Computed values

According to RPBE//r2SCAN+rVV10, the etch step (*O)2SiF2 + COF2(g) → (*O)SiF3 + *OCOF (COF2 breaking the Si-O back bond; once the site has reacted with 1 HF) on amorphous SiO2 with 4.1 F per nm² (at the Si that starts bonded to F at 1.56, F at 1.57, O at 1.60 and O at 1.60 Å, whose 1.60 Å bond breaks, 1.45 nm² cell) (remark: not checked against measurements; one patch of a glass that a learned potential made; one site of one small amorphous model; the surface is metastable, as it has a lower form) has an adsorption energy before reaction (negative if bound) of 0.26 eV, a reaction energy (from the separated reactants to the product) of 0.25 eV and a reaction energy (from the separated reactants to the product, at the best site found) of -0.04 eV.

According to rev-vdW-DF2//r2SCAN+rVV10, the reaction PCl3(g) → PCl2* + Cl* (dissociative adsorption) at the two atoms of one dimer (bare Si and bare Si) on otherwise H-passivated Si(001)-(2 × 1) surface (lateral cell size 2.36 nm²) (remark: not checked against measurements) has an adsorption energy before reaction (negative if bound) of -0.90 eV and a reaction energy (from the separated reactants to the product) of -2.97 eV.

At the rev-vdW-DF2//r2SCAN+rVV10 level, the etch step (*Ge)(*GeH)2GeH + N2O(g) → (*Ge)(*GeH)GeH-O-*GeH + N2(g) (N2O inserting O into the Ge-Ge chain bond) on slab of Ge(110) whose top-layer atoms are each capped with one H (1.36 nm² slab model) (remark: not checked against measurements) shows an adsorption energy before reaction (negative if bound) of -0.14 eV and a reaction energy (from the separated reactants to the separated products) of -2.09 eV.

According to HSE06-D3(BJ)//r2SCAN+rVV10, the etch step (*N)2SiF2 + HCl(g) → (*N)SiClF2 + *NH (HCl breaking the Si-N back bond; once the site has reacted with 1 HF) on NH$_2$/NH-terminated β-Si$_3$N$_4$(10-10) (4.5 NH$_2$/nm², 4.5 NH/nm²) (1.32 nm² slab model) (remark: not checked against measurements; a proton is already shared or passed in the adsorbed state) has an adsorption energy before reaction (negative if bound) of -1.29 eV.